First-principles data

Compound, Space group, Case, Theory, Remark, Result
Hf2TiSiC4, P3m1, -, MACE-MPA-0 (machine-learned potential), doubtful: it relaxed to a cell whose proportions differ from the given one's by over 8%, elastic stiffness constant C44 45.68 GPa; νH 0.407; aggregate compressional wave velocity VP 4.937 km s⁻¹; transverse elastic wave velocity in the polycrystal 1.950 km s⁻¹; Debye temperature derived from elastic moduli 275.1 K
IrNi, R-3m, -, vdW-DF, -, electronic density of states near the Fermi level (within about 0.2 eV) 1.524 states/eV per atom; Fermi-surface average of vF 3.523 10⁵ m/s
BiSb3Se4Te2, -, "substitutional bromine impurity at the tellurium site (next to 1 Bi and 5 Sb) in a sheet, 1 in 4", HSE, doubtful, net spin magnetic moment per cell 0.000 Bohr magnetons; maximum local spin moment 0.000 Bohr magnetons
TaFeSi, Pnma, -, PBEsol+SOC, -, calculated electronic band gap 0.00 eV
Hg2Zn3S5, Imm2, -, r2SCAN+rVV10, doubtful: it includes the strain energy of another functional's geometry, heat of formation -0.70 eV per atom
CaMo6S8, R-3, "substitutional boron impurity at the sulfur site (next to 1 Ca and 3 Mo), 1 in 16", r²SCAN, -, electronic density of states near the Fermi level (within about 0.4 eV) 0.400 states/eV per atom
V6AlFeN2, Amm2, -, AM05, doubtful: it includes the strain energy of another functional's geometry, mixing energy relative to V3FeN and V3AlN in the Cmcm structure 10.23 meV per atom
Rb2NaTlF6, Fm-3m, "substitutional indium impurity at the thallium site, 1 in 4", MACE-MPA-0 (machine-learned potential), -, substitution energy E_sub -2.91 eV
RuNi2Cu, R3m, -, r2SCAN+rVV10, doubtful, net magnetization 0.36 μB/atom
MnRhCl6, C2, "sheet, 1 layer", MACE-MPA-0 (machine-learned potential), doubtful: it includes the strain energy of another functional's geometry, heat of formation -0.91 eV per atom
Ba2IrO3(010) surface, Immm, 8.0 Å film, r2SCAN+D3(BJ), -, surface energy σ 1.22 J/m²
TiV4Pt5(110) surface, P4/mmm, 5.7 Å film, r2SCAN+D3(BJ), -, vacuum work function 4.58 eV
monoclinic iron(III) arsenate(001) surface, -, 11.0 Å film, vdW-DF, not the ground state, maximum local spin moment 4.007 Bohr magnetons
Li4MgCdCo2N4, Pm, -, HSE, not the ground state, calculated electronic band gap 1.56 eV
Mg4Pd5Bi4, R3m, "neutral Mg interstitial, 52-atom cell", r2SCAN+SOC, -, electronic density of states near the Fermi level (within about 0.4 eV) 0.333 states/eV per atom
HfAs(001) surface, Cmcm, 4.4 Å film, optB86b-vdW, doubtful: it includes the strain energy of another functional's geometry, surface energy σ 1.51 J/m²